DFT results

In2Cu2TeS3 (space group C2) by PBEsol → energy of formation -0.42 eV/atom
Al3CuCo2 (space group P4/mmm), (110) slab, 8.0-Å-thick slab by PBEsol → work function 4.84 eV
SnTi3 (space group Pm-3n), neutral Ti vacancy, 32-atom host supercell by PBEsol → density of states within about 0.4 eV of the Fermi level 1.451 states/eV per atom
NbTiSb (space group P4/nmm), (001) slab, 17.6-Å-thick slab by r²SCAN → surface energy 2.81 J/m2
AuSrAs (space group I4_1md), (110) slab, 7.7-Å-thick slab by r²SCAN → ionization energy 3.85 eV
Ca2SrAs2 (space group P-3m1), Lu on the Ca site, 1 out of 12 by r²SCAN → computed widest gap near the Fermi level 1.934 eV, computed gap between filled and empty levels 0.000 eV
Zn3Sr2As2O2 (space group I4/mmm), (100) slab, 8.1-Å-thick slab by HSE06 → ionization energy 4.13 eV
Cr3CAs (space group Cmcm), (110) slab, 5.6-Å-thick slab by PBEsol (remark: not the ground state) → work function 4.08 eV